crystal  functional  remark  energy per atom to bury the first monolayer under the substrate's top layer [eV]
pseudomorphic V/Ni(110)  r2SCAN+rVV10  this method missed its lab check on wetting; the program warned about an electronic state  -0.32